SevenNet-l3i5 (machine-learned potential) run on Mg4Sc3Ag [P4/mmm] finished: isotropic shear modulus μ (Hill approximation) = 16.47 GPa, Young's modulus (Voigt–Reuss–Hill average) = 44.68 GPa, elastic modulus C11 = 62.82 GPa, elastic modulus C12 = 49.50 GPa, elastic modulus C13 = 49.08 GPa, elastic modulus C33 = 51.63 GPa
LDA run on Pb2SnSTe2 [P-3m1], (11-20) surface, 8.8 Å film (remark: doubtful: it includes the strain energy of another functional's geometry) finished: γ_surf = 0.41 J/m2
HSE06 run on tetragonal Y2Pt4Ga3Si [P-4m2], Si-site In (InSi), substitution level 1/4 finished: DOS near EF (about ±0.4 eV) = 0.340 states/eV per atom
rev-vdW-DF2 run on In2Ga2TeS5 [Cm] finished: formation energy = -0.63 eV per atom